Calculated properties

* first intermediate in the aqueous cleavage of the Ge-O bond of Ge(OH)F2-OSiH3 (a cluster model of SiGe's oxide) by acid hydrolysis with H3O⁺, 3 further explicit waters, etchant at 1 mol/L, associative path; at this point: adduct: B3LYP-D4/C-PCM Ge–O_LG distance (LG: leaving group) 1.763 Å
* second transition state in the aqueous cleavage of the Ge-O bond of Ge(OH)3-OSiH3 (a cluster model of SiGe's oxide) by F⁻, 1 further explicit water, etchant at 1 mol/L, associative path; at this point: Ge-O breaks: B3LYP-D4/C-PCM Ge–O_LG distance (LG: leaving group) 2.747 Å, imag. freq. (abs. value) 77 cm-1
* earliest intermediate in the cleavage of the Ge-O bond joining Ge(OGeH₃)₂(OH) to OGeH₃ (a GeO₂ cluster model) by aqueous H₂O₂ that keeps its O-O bond, 3 further explicit waters, etchant at 1 mol/L, associative path; at this point: adduct: B3LYP-D4/C-PCM Ge–O_LG distance (LG: leaving group) 1.866 Å